Calculated properties

1. CF₂ on hydroxylated wz-ZnO(0001) with 5.6 nm⁻² bridging OH, coverage 0.92 per nm², intact: RPBE-D3//r2SCAN+rVV10 (remark: not checked against measurements; the slab has an unscreened polarization field; at best metastable, as a reacted form is lower in r2SCAN+rVV10; a bond of the surface opens) adsorption energy (negative if bound) -1.64 eV
2. amorphous In-Ga-Zn oxide (In:Ga:Zn = 3:1:1), O atom (neighbours Ga at 1.84 Å (which has 5 O), In at 2.08 Å (6 O), In at 2.14 Å (6 O)), defect-free, quenched sample 1, 1 eV broadening, energy scale calibrated to ZnO's measured peak: r2SCAN with a full core hole (remark: not checked against measurements; a learned potential made the glass) peak cross-section of the O K-edge absorption (1st of 2 peaks) 0.79 Mb, peak cross-section of the O K-edge absorption (2nd of 2 peaks) 0.95 Mb
3. Pd (single atom) / free-standing 1L h-BN with tetravacancy (1 N + 3 adjacent atoms missing): rev-vdW-DF2 on r2SCAN+rVV10 geometries (remark: the same calculation in r2SCAN+rVV10 missed its lab check; the top is a crossing of two electronic states) energy relative to the free atom (at the transition state for passing through) -4.89 eV, energy relative to an adatom on the pristine sheet (at the transition state for passing through) -3.78 eV
4. COH(a) → CO(a) + H(a) on the Si-terminated (112) face of the tetragonal polymorph of MoSi₂: rev-vdW-DF2 (remark: not checked against measurements) reaction energy (each species adsorbed separately) -0.40 eV
5. V_O defect in amorphous InGaZnO₄, 168-atom sample no. 4: HSE06 + transition-state theory with r2SCAN prefactors (remark: a learned potential made the glass; not checked against measurements) log10 of the defect's diffusivity in cm²/s (at 100 °C, Fermi level at the conduction band minimum, with trapping at charge 0) -21.4, log10 of the defect's diffusivity in cm²/s (at 200 °C, Fermi level at the conduction band minimum, with trapping at charge 0) -17.1, log10 of the defect's diffusivity in cm²/s (at 300 °C, Fermi level at the conduction band minimum, with trapping at charge 0) -14.3, log10 of the defect's diffusivity in cm²/s (at 400 °C, Fermi level at the conduction band minimum, with trapping at charge 0) -12.3
6. initially clean monoclinic HfO₂(1̄11) with 5.3 × 10¹⁴ O atoms per cm² replaced, each by 2 Cl atoms, reaction O(surface) + Cl2(g) → 2 Cl(surface) + 1/2 O2(g), 1.31 nm² cell: r2SCAN+rVV10 (remark: not checked against measurements; a rebuilt layer, which a real surface needn't reach) mean reaction energy (from zero up to this coverage) -0.55 eV
7. gas-phase reaction Pb(NMe2)4 → PbH(NMe2)3 + MeN=CH2: CCSD(T)//PBE0-D3(BJ) (remark: not checked against measurements) reaction enthalpy at 298 K 72.2 kJ/mol
8. pristine TiN(100), MoCl5 adsorbed on a full inhibitor layer of pyridine (bound by pyridine → C5H4N* + ½ H2; 4.5 per nm²), less one molecule per cell,, 1.78 nm² cell: optB88-vdW//r2SCAN+rVV10 (remark: not checked against measurements) molecular adsorption energy (negative if bound) -2.88 eV
9. amorphous SiO₂ with 4.1 OH/nm², reaction O-H* + Ti(NMe2)4 → O-Ti(NMe2)3* + HNMe2 (Ti(NMe2)4 = tetrakis(dimethylamido)titanium) at a full inhibitor layer of acetic acid (bound by AcOH + OH* → C2H3O2* + H2O; 3.4 per nm²), 1.45 nm² cell, gas at 10 Pa: transition-state theory on rev-vdW-DF2//r2SCAN+rVV10 (remark: not checked against measurements; from a constrained structure, not a true saddle; one patch of a glass that a learned potential made; the slab has a lower form; with estimated vibrations) log10 of the net rate per site in s⁻¹, ignoring competing reactions (150 °C) -11.1, log10 of the net rate per site in s⁻¹, ignoring competing reactions (250 °C) -10.0, log10 of the net rate per site in s⁻¹, ignoring competing reactions (350 °C) -9.2
10. free pair of neutral cadmium and thallium atoms, lowest electronic state found, the interaction energy over the bare nuclei's repulsion: scalar-relativistic r2SCAN (remark: not checked against measurements) screening function (0.4 Å apart) 0.0610, screening function (0.45 Å apart) 0.0479, screening function (0.5 Å apart) 0.0385, screening function (0.6 Å apart) 0.0259, screening function (0.7 Å apart) 0.0175, screening function (0.8 Å apart) 0.0119
11. CH₃-terminated Si(111) (one CH₃ per surface Si atom): r2SCAN ΔSCF on r2SCAN+rVV10 geometries core-level Si 2p3/2 binding energy (interior line, about 5 Å deep, from the vacuum level, calibrated to one measured line) 103.05 eV
12. hafnon (hafnium silicate), Sn_Hf defect: r2SCAN with HSE06 band edges (remark: a further charge may be stable) highest stable charge 0.00 e, lowest stable charge -2 e
13. the aqueous cleavage of the Hf-N bond of Hf(NH2)3-NHHf(NH2)3 (a cluster model of a nitrogen-rich nitride of Hf) by F⁻, 3 further explicit waters, etchant at 1 mol/L, a path on which the metal first binds the new group: LC-ωPBE-D3(BJ)/SMD//B3LYP-D4 (remark: this method missed its lab check; the metal has fewer neighbors than in many solids, so may react far more easily than its film; the metal may hold too few waters; ωB97M-V's barriers on metals are below measured ones; forms with a further bridge, which can be much lower, were left out) Gibbs energy barrier at 25 °C (largest rise from the reactants or any minimum reached first) 34.4 kJ/mol, log10 of the Eyring rate per bond in s⁻¹ (25 °C, 1 mol/L of etchant) 6.8
14. interstitial O near the interface of SiO2 on Si3N4, 3.2 Å into the amorphous Si3N4 from interface 1, bonded to 2 Si at charge 0, bonded to 2 Si at charge -2, Fermi level at the VBM of amorphous Si3N4, against O2 molecules: DFT-r2SCAN (remark: one site in one model; probably a metastable form; not checked against measurements) formation energy (charge -1) -0.01 eV
15. ZnO (P63mc) with Si on 6.25% of the Zn sites (2.6×10²¹ cm⁻³), periodic array of neutral dopants, at the undoped r2SCAN lattice, no spin-orbit coupling: TASK on r2SCAN geometries (remark: not checked against measurements) shift of the valence band edge on doping (aligned at the host's cores) -0.048 eV, spectral weight kept by the valence band edge 67 %, share of the valence band edge on Si 0.0 %, shift of the conduction band edge on doping (aligned at the host's cores) -0.481 eV, spectral weight kept by the conduction band edge 91 %, share of the conduction band edge on Si 3.1 %
16. product complex of the gas-phase silylation Cu(Me-amd) + SiH4 → Cu(SiH3) + HMe-amd, singlet; HMe-amd: N,N'-dimethylacetamidine, Me-amd: N,N'-dimethylacetamidinate: PBE0-D3(BJ)//ωB97X-D3(BJ) (remark: not checked against measurements) enthalpy at 298 K relative to the separated reactants -165.5 kJ/mol
17. gaseous RuH2F⁻, triplet, anion of: fluorodihydridoruthenium: ωB97X-D3(BJ) harmonic wavenumber (mode 1 of 6 in ascending order) 142 cm-1, harmonic wavenumber (mode 2 of 6 in ascending order) 290 cm-1, harmonic wavenumber (mode 3 of 6 in ascending order) 442 cm-1, harmonic wavenumber (mode 4 of 6 in ascending order) 728 cm-1, harmonic wavenumber (mode 5 of 6 in ascending order) 1927 cm-1, harmonic wavenumber (mode 6 of 6 in ascending order) 2020 cm-1
18. Ti₂CN (I4₁/amd), diffusion of the Co_Ti-v_Ti complex, an ordered alloy: PBEsol on r2SCAN geometries (remark: not checked against measurements) solute-vacancy binding energy (positive if they attract) 0.25 eV
19. monoclinic gallium(III) oxide, C_O defect, on the O site with 3 Ga neighbours at a mean 1.87 Å, net spin 1 μB at charge +1 and 0 μB at charge 0: DFT-r2SCAN (remark: one charge is never the lowest (negative U); this method missed its lab check) transition level above valence band (+1/0) 1.11 eV, transition level below conduction band (+1/0) 1.92 eV
20. wet chemical oxidation of the Si-Si bond in silicon (cluster model Si(SiH₃)₂F-SiH₃) by aqueous HO₂⁻, 3 further explicit waters, etchant at 1 mol/L, multistep oxidation: ωB97M-V/SMD//B3LYP-D4 (remark: this method missed its lab check; no saddle was found, so a constrained structure stands in for it) Gibbs energy of the first transition state relative to the separated reactants (Si-O forms, 25 °C) 19.6 kJ/mol
21. MgO (Fm-3m), C on Mg's site: DFT-r2SCAN distance from the C atom to its nearest neighbour, O (charge +2) 1.30 Å, displacement of the C atom from the lattice site (charge +2) 0.95 Å, distance from the C atom to its nearest neighbour, O (charge 0) 1.27 Å, displacement of the C atom from the lattice site (charge 0) 0.48 Å
22. Zr₃Al₄C₆ (R3̄m), r2SCAN structure: r2SCAN + SOC + Boltzmann transport with a constant mean free path (remark: not checked against measurements) transverse orbital magnetoresistance Δρ/ρ (averaged over three axes, with field times mean free path at 100 T nm) 2.7 %, transverse orbital magnetoresistance Δρ/ρ (averaged over three axes, with field times mean free path at 1000 T nm) 90 %, longitudinal orbital magnetoresistance Δρ/ρ (averaged over three axes, with field times mean free path at 100 T nm) 1.4 %, longitudinal orbital magnetoresistance Δρ/ρ (averaged over three axes, with field times mean free path at 1000 T nm) 32 %
23. [MnO₄]⁻ in aqueous solution, tetrahedral, singlet: ωB97M-V/SMD//B3LYP-D4 with no outer waters Wiberg bond order from Mn to oxo 1.39
24. Si impurity at the (101̄2) symmetric tilt boundary with [12̄10] tilt axis in hexagonal close-packed Ru, most stable site, one solute atom per 0.69 nm²: DFT-r2SCAN shortest Si-Ru distance from the solute 2.51 Å, Bader charge of the Si solute 0.49 e, Voronoi volume of the Si solute 12.6 Å³